{"formula": "Sr2InOsO6", "sg": "P21/c", "xc": "r2SCAN shifted to the HSE06 gap", "theoretical onset energy in excess of the band gap Eg [eV]": 0.29, "direct absorption edge (α = 10 μm⁻¹) [eV]": 2.98, "direct-transition absorption coefficient α(589 nm) [per μm]": 0.00, "ideal solar cell efficiency for a 0.5 μm thick absorber with direct absorption only [%]": 6.4}
{"formula": "C8H24FeN2Se10Sn4", "sg": "I-4", "xc": "r2SCAN+rVV10 shifted to the HSE06 gap", "theoretical onset energy in excess of the band gap Eg [eV]": 0.02, "direct absorption edge (α = 10 μm⁻¹) [eV]": 2.27, "direct-transition absorption coefficient α(589 nm) [per μm]": 2.2, "ideal solar cell efficiency for a 0.5 μm thick absorber with direct absorption only [%]": 20.9}
{"formula": "HgAs (mercury arsenide)", "sg": "R-3m", "xc": "r2SCAN+rVV10 shifted to the HSE06 gap", "theoretical onset energy in excess of the band gap Eg [eV]": 0.64, "direct absorption edge (α = 10 μm⁻¹) [eV]": 1.50, "direct-transition absorption coefficient α(589 nm) [per μm]": 40, "ideal solar cell efficiency for a 0.5 μm thick absorber with direct absorption only [%]": 2.7}
{"formula": "Mn5Sn(PO4)6", "sg": "P1", "xc": "r2SCAN+U shifted to the HSE06 gap", "theoretical onset energy in excess of the band gap Eg [eV]": 0.47, "direct absorption edge (α = 10 μm⁻¹) [eV]": 2.70, "direct-transition absorption coefficient α(589 nm) [per μm]": 0.00, "ideal solar cell efficiency for a 0.5 μm thick absorber with direct absorption only [%]": 11.3}
{"formula": "Rb5KBi2", "sg": "P-6m2", "xc": "r2SCAN+rVV10 shifted to the HSE06 gap", "theoretical onset energy in excess of the band gap Eg [eV]": 0.28, "direct absorption edge (α = 10 μm⁻¹) [eV]": 1.63, "direct-transition absorption coefficient α(589 nm) [per μm]": 30, "ideal solar cell efficiency for a 0.5 μm thick absorber with direct absorption only [%]": 4.7}
{"formula": "Cs2MnAlS4 (cesium manganese aluminum sulfide)", "sg": "Fddd", "xc": "r2SCAN+rVV10 shifted to the HSE06 gap", "theoretical onset energy in excess of the band gap Eg [eV]": 0.04, "direct absorption edge (α = 10 μm⁻¹) [eV]": 2.74, "ideal solar cell efficiency for a 0.5 μm thick absorber with direct absorption only [%]": 23.1}
{"formula": "SrHg2F8 (strontium mercury fluoride)", "sg": "I422", "xc": "r2SCAN shifted to the HSE06 gap", "theoretical onset energy in excess of the band gap Eg [eV]": 0.02, "direct absorption edge (α = 10 μm⁻¹) [eV]": 2.38, "direct-transition absorption coefficient α(589 nm) [per μm]": 0.00, "ideal solar cell efficiency for a 0.5 μm thick absorber with direct absorption only [%]": 3.6}
{"formula": "BaCa2As2 (barium calcium arsenide)", "sg": "P-3m1", "xc": "r2SCAN+rVV10 shifted to the HSE06 gap", "theoretical onset energy in excess of the band gap Eg [eV]": 0.17, "direct absorption edge (α = 10 μm⁻¹) [eV]": 2.64, "direct-transition absorption coefficient α(589 nm) [per μm]": 0.00, "ideal solar cell efficiency for a 0.5 μm thick absorber with direct absorption only [%]": 16.3}
{"formula": "K2PuS3 (potassium plutonium sulfide)", "sg": "C2/m", "xc": "r2SCAN+rVV10 shifted to the HSE06 gap", "theoretical onset energy in excess of the band gap Eg [eV]": 0.18, "direct absorption edge (α = 10 μm⁻¹) [eV]": 1.99, "direct-transition absorption coefficient α(589 nm) [per μm]": 13, "ideal solar cell efficiency for a 0.5 μm thick absorber with direct absorption only [%]": 23.7}
{"formula": "tetragonal BiOI", "xc": "r2SCAN shifted to the HSE06 gap+SOC", "theoretical onset energy in excess of the band gap Eg [eV]": 0.25, "direct absorption edge (α = 10 μm⁻¹) [eV]": 2.62, "direct-transition absorption coefficient α(589 nm) [per μm]": 0.52, "ideal solar cell efficiency for a 0.5 μm thick absorber with direct absorption only [%]": 17.5}
{"formula": "KLaVS4", "sg": "P-1", "xc": "r2SCAN+rVV10 shifted to the HSE06 gap", "theoretical onset energy in excess of the band gap Eg [eV]": 0.11, "direct absorption edge (α = 10 μm⁻¹) [eV]": 1.96, "direct-transition absorption coefficient α(589 nm) [per μm]": 20, "ideal solar cell efficiency for a 0.5 μm thick absorber with direct absorption only [%]": 23.4}
{"formula": "ScTaV2O6 (scandium tantalum vanadium oxide)", "sg": "R3", "xc": "r2SCAN+U shifted to the HSE06 gap", "theoretical onset energy in excess of the band gap Eg [eV]": 0.27, "direct absorption edge (α = 10 μm⁻¹) [eV]": 2.74, "direct-transition absorption coefficient α(589 nm) [per μm]": 0.00, "ideal solar cell efficiency for a 0.5 μm thick absorber with direct absorption only [%]": 8.4}
{"formula": "Fr2NiP2", "sg": "Cmcm", "xc": "r2SCAN+rVV10 shifted to the HSE06 gap", "theoretical onset energy in excess of the band gap Eg [eV]": 0.45, "direct absorption edge (α = 10 μm⁻¹) [eV]": 2.31, "direct-transition absorption coefficient α(589 nm) [per μm]": 1.7, "ideal solar cell efficiency for a 0.5 μm thick absorber with direct absorption only [%]": 16.5}
{"formula": "Li3Hg2SbO6", "sg": "C2/m", "xc": "r2SCAN shifted to the HSE06 gap", "theoretical onset energy in excess of the band gap Eg [eV]": 0.78, "direct absorption edge (α = 10 μm⁻¹) [eV]": 3.71, "direct-transition absorption coefficient α(589 nm) [per μm]": 0.00, "ideal solar cell efficiency for a 0.5 μm thick absorber with direct absorption only [%]": 7.1}
{"formula": "HgGeSe", "sg": "P3m1", "xc": "r2SCAN+rVV10 shifted to the HSE06 gap", "theoretical onset energy in excess of the band gap Eg [eV]": 1.22, "direct absorption edge (α = 10 μm⁻¹) [eV]": 1.90, "direct-transition absorption coefficient α(589 nm) [per μm]": 24, "ideal solar cell efficiency for a 0.5 μm thick absorber with direct absorption only [%]": 2.1}
{"formula": "aurivilliusite (Hg2OI)", "xc": "r2SCAN+rVV10 shifted to the HSE06 gap", "theoretical onset energy in excess of the band gap Eg [eV]": 0.38, "direct absorption edge (α = 10 μm⁻¹) [eV]": 2.62, "direct-transition absorption coefficient α(589 nm) [per μm]": 4.2, "ideal solar cell efficiency for a 0.5 μm thick absorber with direct absorption only [%]": 18.4}